Calculated properties

Within r²SCAN, the Rh-Rh contact between fcc (111) faces with interfacial B at 7.1 at/nm² (sequence given from the bottom, parallel close-packed rows, twinned leads) (remark: an idealized interface) is found to have a mean Bader net charge q of the B atoms in the interfacial layer of 0.29 e and a d_min(B-Rh) of 2.07 Å.

the bcc W(110)/B/bcc W(110) junction with 3.5 B atoms per nm² (layers listed bottom to top, close-packed directions aligned) was studied in r²SCAN (remark: an idealized interface), where its mean Bader net charge q of the B atoms in the interfacial layer equals -0.78 e and its d_min(B-W) equals 2.21 Å.

Within r²SCAN, the bcc Mo(110) / about 10 Å of melt-quenched W2B / bcc Mo(110) junction (the lowest in energy of 3 small samples, listed from the bottom up, close-packed rows parallel) (remark: a learned potential made the glass) is found to have a mean Bader net charge q of the B atoms in the interfacial layer of -0.92 e and a mean Bader net charge q of the W atoms in the interfacial layer of 0.38 e.

Within r²SCAN, the Cu-Cu contact between fcc (111) faces with interfacial B at 3 at/nm² (layers listed bottom to top, parallel close-packed rows, the two electrodes aligned) (remark: an idealized interface) is found to have a mean Bader net charge q of the B atoms in the interfacial layer of -0.28 e and a d_min(B-Cu) of 2.09 Å.